We ran GGA-PBEsol on H diffusion along the (21-31) twin boundary in hcp Ru (remark: the same calculation in r2SCAN missed its lab check) and found that its Q ∥ [$\bar{1}$2$\bar{1}$$\bar{3}$] (incl. any defect formation) is 0.13 eV, its activation energy including any defect formation (in the plane, perpendicular to [-12-1-3]) is 0.72 eV, its change in diffusion activation energy from bulk to boundary (direction of lowest activation energy) is -0.45 eV and its lowest grain-boundary diffusion activation energy relative to bulk, including the segregation energy is -0.87 eV. When Mo(C$_6$H$_6$)$_2$* → Mo(C$_6$H$_6$)* + C$_6$H$_6$* on the Mo/N-terminated β-Mo$_2$N(001) surface is calculated with RPBE//rev-vdW-DF2 (remark: the path may rise further; a lower path, on which other bonds change too, may exist; only an estimate, as no saddle converged), the E$_{TS}$ relative to the gas-phase reactant is 1.55 eV. When the nonpolar orthorhombic Pbcn polymorph of HfO$_2$ at an Y cation fraction of 6.25% and a compensating O-vacancy site fraction of 1.56% (epitaxially strained to the (001) plane of the polar phase at -3% biaxial strain, in its own lowest-energy orientation, single Hf$_{30}$Y$_2$O$_{63}$ SQS) is calculated with HSE06 on r2SCAN+rVV10 geometries (remark: not checked against measurements), the energy difference from the polar Pca2_1 film, E − E$_{film}$(Pca2_1) is -41.2 meV per formula unit. When wurtzite GaN with Ca on 8.33% of the cation sites and Nb on 4.17% of the cation sites (stress-free, one quasi-random Ga42Ca4Nb2N48 cell, single domain) is calculated with HSE06 hybrid DFT (remark: the same calculation in r2SCAN+rVV10 missed its lab check), the 33 component of the piezoelectric strain tensor d is 4.4 pm/V, the 31 component of the piezoelectric strain tensor d is -2.0 pm/V, the 15 component of the piezoelectric strain tensor d is -3.2 pm/V and the clamped-film piezoelectric coefficient d33,f along c is 3.07 pm/V. When Hf$_{0.5}$Zr$_{0.5}$O$_2$ (polar orthorhombic, No. 29) doped with Al on 6.25% of cation sites and F on 3.12% of anion sites (0 GPa, Hf$_{15}$Zr$_{15}$Al$_2$O$_{62}$F$_2$ quasirandom supercell, single configuration) is calculated with GGA-PBEsol, the ⟨ε^S⟩, static relative permittivity is 23.9, the static k value along the long a-axis at fixed strain is 20.2, the static dielectric constant along b at fixed strain is 25.9 and the ε$_{cc}$(0) at fixed strain, c being the polar axis is 25.5. When the complex formed by fluorine on the oxygen site and nitrogen on the oxygen site in hafnium(IV) silicate (HfSiO$_4$) (space group No. 141) (charge -1, spin 1/2, about Cs symmetry, nucleus: Si with 1 N at 1.63 Å, 2 O at 1.65 Å and 1 Si at 2.64 Å, with the most spin) is calculated with HSE06 hybrid DFT (remark: this charge is never the stable one; the isotropic part lacks core polarization), the weakest principal silicon-29 hyperfine coupling is -479 MHz, the ²⁹Si principal hyperfine coupling constant (intermediate in magnitude) is -480 MHz and the ²⁹Si HF tensor principal value A$_{ii}$ (largest in magnitude) is -619 MHz. When an In atom (neighbours O at 2.09, 2.10 and 2.13 Å; nearest metal Ga at 3.29 Å; 1.86 Å from the defect) with the most spin in its sphere at an O vacancy holding one H (charge 0; as H on metal; the missing O was bonded to 3 In and 1 Zn; nearest metals In at 1.9 Å, In at 2.4 Å, Zn at 2.5 Å, In at 2.6 Å and Zn at 3.6 Å) in amorphous oxide with a metal composition of In:Ga:Zn = 4:2:3 is calculated with r2SCAN meta-GGA (remark: not checked against measurements; a learned potential made the glass; it may ionize in a larger cell; this method's Ga and In couplings were 30 to 70% too small in two measured radicals; the isotropic part lacks core polarization; this form is never the stable one in HSE06), the isotropic hyperfine constant A$_{iso}$ of ¹¹⁵In is 6630 MHz, the smallest-magnitude principal value of the ¹¹⁵In hyperfine tensor is 6538 MHz, the middle eigenvalue of the In-115 hyperfine matrix (ordered by magnitude) is 6539 MHz and the largest-magnitude principal value of the ¹¹⁵In hyperfine tensor is 6812 MHz. When Li on Ga's site next to P on N's site in wurtzite GaN (space group P63mc) (charge -2, C3v symmetry, local vibrational mode: the 2nd highest of 7, mostly of atoms other than the defect's Li, 2-fold degenerate) is calculated with RPBE at r2SCAN's lattice (remark: may lie within the host's longitudinal optical band), the mode frequency (harmonic) is 743 cm⁻¹. When the band of the antisymmetric Hf-O stretch of OH bonded to Hf (the lower in wavenumber of 2 such; one mode per cell) at the reacting site before the step O-H* + O-Hf(OH)3* → (O)2Hf(OH)2* + H2O (earlier: HfCl4 binds at O-H and loses Cl as HCl, then H2O replaces the grafted group's Cl with OH, releasing HCl (three times)) on hydroxyl-covered (0001) face of alpha-Al$_2$O$_3$ with 15.3 bridged OH groups/nm² (A$_{cell}$ = 1.4 nm²) is calculated with GGA-PBEsol (remark: not checked against measurements; less sure, as it couples to atoms that were held), the integrated IR absorption intensity per cell, polarised along the surface normal is 7.8 km/mol. We ran RPBE//r2SCAN+rVV10 on the etch step (*N)2(*NH)SiF + HF(g) + HF(g) → (*N)(*NH)SiF2 + *NH + HF(g) (HF breaking the Si-N back bond (to *N), with a second HF as the proton's relay) on amorphous Si3N4 with 4.3 F and 4.3 NH per nm² (at the Si that starts bonded to F at 1.59, N at 1.69, N at 1.80 and N at 1.84 Å, whose 1.80 Å bond breaks, 1.16 nm² cell) (remark: not checked against measurements; a ligand bridges two atoms, which the equation doesn't show; its edge-sharing tetrahedra may be unusually reactive; one patch of a glass that a learned potential made; one site of one small amorphous model; the surface is metastable, as it has a lower form) and found that its E(separated products) − E(separated reactants) is 0.28 eV. When silver diffusing by the vacancy mechanism in rhodium monosilicide (RhSi) (space group No. 62) (Si sublattice, paired with V_Si, lattice parameters b < a < c) is calculated with RPBE on r2SCAN geometries (remark: the same calculation in r2SCAN missed its lab check), the activation energy of diffusion at a fixed vacancy concentration is 0.36 eV. We ran r2SCAN with a full core hole on an O atom (neighbours Zn at 1.98 Å (which has 4 O), In at 2.15 Å (5 O), In at 2.16 Å (5 O), Zn at 2.20 Å (5 O)) in In-Zn-O in the amorphous phase (In:Zn at. ratio 1:1) (pristine structure from quench run 6, 1 eV line broadening, absolute energy scale set by the measured peak of ZnO) (remark: such values missed their lab check; a learned potential made the glass) and found that its photon energy at which the O K-edge absorption cross section first reaches 0.25 Mb is 531.22 eV, its O K-edge XAS intensity-weighted average energy (IWAE, 528–548 eV) is 538.29 eV, its O K-edge XAS peak position (1st of 2 peaks) is 534.6 eV and its energy of the 2nd of 2 maxima in the oxygen K-edge X-ray absorption spectrum is 537.1 eV. We ran LDA on r2SCAN+rVV10 geometries on a free-standing (101) slab of tetragonal (P42/nmc) HfO$_2$ with 6 cation layers (indexed on a 3.6 × 3.6 × 5.2 Å cell, with 2 H2O taken up on each face, doped with 2 La for Hf and 1 O vacancy per 45 Å² cell, dopants in the outermost cation layer at the face with the lower vacuum level before doping) (remark: the same calculation in r2SCAN+rVV10 missed its lab check; includes the doped film's leaving its phase; includes a lasting rearrangement of the host; the doped film is only metastable with the dopants in the middle) and found that its dopant segregation energy (mid-film reference, negative when segregation is favored) is -0.530 eV per La. We ran DD-PBE0 on HSE06 geometries on the complex formed by tin on the hafnium site and yttrium on the hafnium site in monoclinic hafnium(IV) oxide (charge 0, spin 1/2, about C1 symmetry, nucleus: O with 1 Sn at 2.01 Å, 1 Hf at 2.10 Å, 1 O at 2.23 Å and 1 Y at 2.39 Å, 2.23 Å from the atom with the most spin) and found that its isotropic hyperfine interaction with the oxygen-17 nucleus is -39.4 MHz, its anisotropic ¹⁷O hyperfine coupling constant b (A∥ = a + 2b) is -58.2 MHz, its C$_Q$(¹⁷O) is 6.45 MHz and its site spin magnetisation (Voronoi-cell integration) is 0.358 electrons. When the step along [-111] on the (211) surface of W (space group Im-3m) (unreconstructed, one layer high, from the vicinal (523) surface with terraces 11.2 Å wide) is calculated with r2SCAN+rVV10 on rescaled PBEsol geometries (remark: this method missed its lab check; not converged with the slab's thickness or the k-mesh), the energy to form one repeat length of step edge is 202 meV and the step energy per unit length is 73.6 meV/Å. When Bi2 on S-deficient monolayer MoS$_2$ (freestanding, one S vacancy per 16 top S sites) (most stable structure located, not reacted with the substrate) is calculated with HSE06+D3(BJ)//r2SCAN+rVV10 (remark: the same calculation in r2SCAN+rVV10 missed its lab check; each separated part has a vacancy of its own; the flat form isn't level), the energy per atom to break the cluster up completely into isolated adatoms on the surface is -1.18 eV and the energy required to detach a single atom from the cluster onto the bare surface as an isolated adatom is -2.35 eV.